{"formula": "ZrNb2Si2C5", "sg": "P3m1", "case": "P substituting for Si (site 2 of 2), 1 in 8", "xc": "OFR2", "remark": "doubtful: it includes the strain energy of another functional's geometry", "substitution energy E_sub [eV]": 1.1}
{"formula": "W4Mo3", "sg": "C2/m", "xc": "EAM (force field)", "V/N [Å³ per atom]": 16}
{"formula": "GaTaHf", "sg": "Ima2", "xc": "PBEsol", "V/N [Å³ per atom]": 18}
{"formula": "Ti6ZnBi", "sg": "P-6m2", "case": "neutral Ti vacancy (site 1 of 2), 24-atom cell, from the pure elements", "xc": "PBEsol", "defect formation enthalpy ΔHf [eV]": 1.5}
{"formula": "CoTaTe₅", "sg": "Cmcm", "xc": "r²SCAN+rVV10", "formation energy per atom [eV per atom]": -0.3}
{"formula": "AgCl (112̄0) surface", "sg": "R3m", "case": "4.2-Å-thick slab", "xc": "r²SCAN", "ionization potential (IP) [eV]": 6.3, "experiment": "AgCl (Fm-3m): ionisation energy = 7.55 eV (UPS)"}
{"formula": "Al₂AsBi", "sg": "I4̄2d", "xc": "PET-OMAD-S (machine-learned potential)", "V/N [Å³ per atom]": 27}
{"formula": "W₅Ta₄ (101) surface", "sg": "I4/mmm", "case": "9.1-Å-thick slab", "xc": "HSE06", "remark": "doubtful: it includes the strain energy of another functional's geometry", "γ_surf [J m-2]": 3.6}